interfacial Co in the Cu(111)/Ti-TiN(111) coincidence interface (Ti-terminated TiN) (area per solute 0.66 nm², supercell with 4:3 surface cells, rotation angle 30°, in-plane strains in TiN of -2.4% and -2.4%) was studied in r²SCAN (remark: this method missed its lab check; an idealized interface, with no sites tried inside the TiN; the conductor would break within itself first), where its Rice-Wang ΔW_sep per solute, solute retained on the cleaved TiN surface (< 0 embrittling) equals 0.46 eV and its ΔW_sep (solute on the TiN fracture surface) equals 0.11 J/m².

Within rev-vdW-DF2 with spin-orbit coupling, a parallel bilayer of WSi2N4 on MoSi2N4 in AbBcBbA BcCaCcB stacking (stacking listed bottom to top, anions in uppercase, layers strained to a common in-plane lattice constant) (remark: not checked against measurements) is found to have a valence band maximum at the Γ point with respect to the top-surface vacuum level of -5.357 eV, a VBM weight on layer 1 from the bottom of 26 %, a VBM weight on layer 2 from the bottom of 74 %, a CB edge position (K point) vs. top vacuum level of -3.709 eV, a fraction of the CBM state localized on layer 1 from the bottom of 100 % and a fraction of the CBM state localized on layer 2 from the bottom of 0.00 %.

The reaction HfCpCl3 → Hf(C5H5)Cl2* + Cl* (HfCpCl3 = trichloro(cyclopentadienyl)hafnium) at a full inhibitor layer of aniline (bound by aniline → C6H6N* + ½ H2; 2.0 per nm²) on W(110) (clean surface) (1.48 nm² supercell) was studied in optB88-vdW//r2SCAN+rVV10 (remark: not checked against measurements), where its ΔE_rxn (separated reactants → adsorbed products) equals -0.82 eV.

Within PBE0-D3(BJ)//ωB97X-D3(BJ), the H2O⁺ + AlH3 + 2e⁻ fragmentation channel of gas-phase AlH3(OH2) under electron impact (remark: not checked against measurements) is found to have a thermochemical threshold at 0 K of 13.16 eV.

the gas-phase dissociation ZrCl3(NHMe) → ZrCl2(NHMe) + Cl was studied in ωB97M-V//ωB97X-D3(BJ) (remark: not checked against measurements), where its dissociation energy at 0 K equals 4.99 eV.

The ligand transfer F* + GaCl3 → Cl* + GaFCl2, which hands Cl to a top Zn atom (originally bonded to 4 F and 1 O) on fluorinated wurtzite ZnO(10-10), with 11.9 F per nm² (1.34 nm² cell) was studied in rev-vdW-DF2//r2SCAN+rVV10 (remark: not checked against measurements; a surface atom is also pulled from its site; the surface is metastable, as it has a lower form), where its ΔE_rxn (separated reactants → adsorbed products, before desorption) equals -1.00 eV.

Within r2SCAN-D4//ωB97X-D3(BJ), the gas-phase ion-pair formation e⁻ + nPrCHO → CH2CH2CHO⁺ (much stretched) + CH3⁻ + e⁻ (parent molecule: butanal) (remark: not checked against measurements; DFT may falsely share the charge between the ion's pieces) is found to have a thermochemical threshold at 0 K of 11.74 eV.

Within HSE06 on r2SCAN geometries, an H atom (of a hydroxyl; nearest O at 0.978 and 1.87 Å; its O has Zn at 2.08 Å (which has 4 O), Zn at 2.13 Å (5 O), Zn at 2.16 Å (5 O)) at interstitial H (charge -1; as a hydroxyl; nearest metals Zn at 2.3 Å, Zn at 2.4 Å, Zn at 2.8 Å, Zn at 2.8 Å and In at 2.8 Å) in a-InGaZnO (In:Ga:Zn = 5:1:6) (remark: such values missed their lab check, which had only other elements; a learned potential made the glass; it may ionize in a larger cell; metals trap two of the electrons, and in HSE06 such forms are almost never as stable as charge +1; includes a lasting rearrangement of the glass) is found to have a ²H quadrupole coupling constant C_Q of 0.258 MHz and a η (EFG) of 0.04.

Within CCSD(T)//PBE0-D3(BJ), the gas-phase reaction SEt → S + Et (remark: not checked against measurements) is found to have a bond dissociation enthalpy at 298 K of 291.9 kJ mol⁻¹.

Within PBE0-D3(BJ)//ωB97X-D3(BJ), the gas-phase ion-pair formation e⁻ + GaH(NMe2) → Ga(NMe2)⁺ + H⁻ + e⁻ (remark: not checked against measurements) is found to have a thermochemical threshold at 0 K of 8.01 eV.

Au on Si's site in alpha-quartz SiO2 in P3221 (charge -3) was studied in r²SCAN (remark: such values missed their lab check; the frozen core may make Si's shifts 10 to 20% too large), where its ΔEB(Si 2p) w.r.t. perfect bulk (initial-state approx., 1 atom, 2.6 Å from defect center) equals -3.10 eV, its ΔEB(Si 2p) w.r.t. perfect bulk (initial-state approx., 1 atom, 3.0 Å from defect center) equals -3.13 eV, its ΔEB(Si 2p) w.r.t. perfect bulk (initial-state approx., 1 atom, 3.3 Å from defect center) equals -3.57 eV, its initial-state Si 2p ΔBE referenced to the defect-free host (1 atom, distance to defect center 3.7 Å, algebraic minimum over 2 nonequivalent sites at that distance) equals -3.76 eV, its initial-state Si 2p core-level shift (CLS, binding-energy scale) from pristine bulk for one atom in the shell 3.7 Å from the defect center, higher in value of the shell's 2 site classes equals -2.06 eV and its ΔEB(Si 2p) w.r.t. perfect bulk (initial-state approx., 1 atom, 3.8 Å from defect center) equals -1.88 eV.

Within r²SCAN, Sn-for-Ta substitution in amorphous Ta75Si25 (averaged over sites) (remark: a learned potential made the glass) is found to have a QTAIM charge of Sn of -0.46 e, a Bader volume of Sn of 19.9 Å3, a magnetic moment of Sn of 0.0 μ_B and a minimum interatomic distance to Sn of 2.60 Å.

the pre-reaction complex of the gas-phase protolysis IrCl(CO)3 + HCOOH → Ir(HCOO)(CO)3 + HCl (2S+1 = 1) was studied in ωB97M-V//ωB97X-D3(BJ) (remark: not checked against measurements), where its relative enthalpy ΔH at 298 K (isolated reactants taken as zero) equals -33.5 kJ mol⁻¹.

B on Si's site next to a vacancy of C in 4H-SiC in P63mc (on the hexagonal site of C and the quasi-cubic site of Si, net spin 0 μB at charge +1 and 1 μB at charge 0, in a metastable form at charge +1) was studied in HSE06 (remark: such values missed their lab check), where its luminescence band width at 0 K for capture of an electron by the defect with charge +1 equals 0.34 eV and its full width at half maximum of the emission band at 0 K for hole capture at charge 0 equals 0.39 eV.

an O vacancy near the interface of amorphous Al2O3 on amorphous SiO2 (4.5 Å into the amorphous SiO2 from interface 2, at a site bonded to 2 Si) was studied in TASK (remark: one site in one model; shallow levels aren't counted), where its equilibrium trap charge state with EF at Ev of a-Al2O3 equals 2 e and its equilibrium defect charge in the n-type limit, EF = EC of amorphous Al2O3 equals 0.00 e.

Within r2SCAN+rVV10, boron-doped wurtzite GaN (16.7% of cation sites) (film orientation (0001), +1% biaxial strain, single quasi-random Ga40B8N48 supercell, lowest unconstrained path located for switching 48 formula units) (remark: not checked against measurements) is found to have an energy barrier to polarisation reversal, ΔEb of 103.1 meV per formula unit.